Calculations on Ni(CH₂CHCH)_ad on the NiAl(110) facet terminated by both Al and Ni and already bearing Al(CH₃) at a surface density of 6.4 nm⁻² (lateral cell area: 0.94 nm²) with rev-vdW-DF2 (remark: the layer rearranges into a higher form than its reference, and a lower one may exist; an adsorbed state may be short-lived) yield a d_Ni–C of the adsorbed species of 2.04 angstrom.